Simulation summary

r2SCAN meta-GGA gives 4H-SiC (P63mc) with a substitutional Be concentration of 3.0×10²¹/cm³ (6.25% of Si lattice sites) (periodic array of neutral dopants, site beside 4 C (hexagonal), at the undoped r2SCAN lattice, a competing form, moved to the site beside 4 C (quasi-cubic), site symmetry 3m) (remark: not checked against measurements) an energy above the most stable configuration (3m site symmetry) of 0.06 eV, an average bond length around Be of 1.918 Å, a shortest nearest-neighbour bond length at the beryllium atom of 1.804 Å, a d_max(Be–NN) of 1.956 Å and a displacement Δr of Be relative to the host lattice site of 0.10 Å.